SrSn3O4 (P-62c, no. 190) by r²SCAN → largest purely electronic Pockels coefficient rel 0.74 pm/V
PrCOB (Ca4PrO(BO3)3) (Cm, no. 8) by r²SCAN → largest purely electronic Pockels coefficient rel 1.00 pm/V
Sn6SiO8 (F-43m, no. 216) by r²SCAN → largest purely electronic Pockels coefficient rel 1.76 pm/V, n 2.24
Au2B2Se3S (C2, no. 5) by r²SCAN → largest purely electronic Pockels coefficient rel 2.67 pm/V
tetragonal barium titanium oxide (P4mm, no. 99) by r²SCAN → largest purely electronic Pockels coefficient rel 2.10 pm/V
Nb3Sb3O13 (Cm, no. 8) by r²SCAN → largest purely electronic Pockels coefficient rel 1.83 pm/V
AgGaTeS (I2_12_12_1, no. 24) by r2SCAN and r2SCAN+rVV10 → largest purely electronic Pockels coefficient rel 2.83 pm/V
BiGaO3 (P4mm) by r²SCAN → largest purely electronic Pockels coefficient rel 1.06 pm/V